First-principles data

Within DFT-PBEsol, Bi3GaAl2Cd3Te3 (space group Cm) is found to have an average volume per atom of 32.9 Å^3/atom.
Within optPBE-vdW, neutral antisite Cd on the Co sublattice in CoCdC2O6 (space group R-3) (40 atoms/cell) is found to have a total magnetization of the cell of 9 μB and a max. atomic spin moment ms of 2.597 μB.